Computed values

| Crystal | Symmetry | observed | Theory | Remark | Energy of formation [eV/atom] |
|---|---|---|---|---|---|
| SrHfZn4Sb4 | P2/m, No. 10 | - | MACE-MPA-0 (machine-learned potential) | doubtful: it relaxed to a cell whose proportions differ from the given one's by over 8% | -0.2 |
| Sc3TiAl2O9 | P4/mmm | - | vdW-DF-C09 | - | -3.2 |
| HfTiN | Pmn21 | - | PET-OMAD-S (machine-learned potential) | - | -1.4 |
| Sc2PbSe4 | Pnma | - | DFT (PBE) | - | -1.4 |
| rutile GeO2 | P42/mnm | formation enthalpy = -580.2 kJ/mol (crII, 298.15 K) | WC | doubtful: it includes the strain energy of another functional's geometry | -1.7 |
| AgCu4NiSn2 | Amm2 | - | MACE-MPA-0 (machine-learned potential) | - | 0.0 |
| Ge4SnSe5 | I4/mmm, No. 139 | - | WC | doubtful: it includes the strain energy of another functional's geometry | -0.3 |
| MgF2 | Pa-3, No. 205 | MgF2 (sellaite, P42/mnm): formation enthalpy = -1124.2 kJ/mol (298.15 K) | revPBE+D3(BJ) | - | -3.4 |